Simulation summary

When CrPSe4 in C2/m is calculated with r2SCAN+rVV10, the energy cost of exfoliation per unit area (ΔE_exf) is 17.8 meV/Å^2, the exfoliation energy E_exf is 65 meV/atom, the monolayer ionization potential is 5.62 eV and the monolayer electron affinity χ is 4.89 eV. When MoTe4W in Cmm2, orthorhombic is calculated with r2SCAN+rVV10, the energy cost of exfoliation per unit area (ΔE_exf) is 20.2 meV/Å^2, the exfoliation energy E_exf is 73 meV/atom, the interlayer binding energy for an energetically more favourable stacking is 22.0 meV/Å^2 and the monolayer ionization potential is 4.98 eV.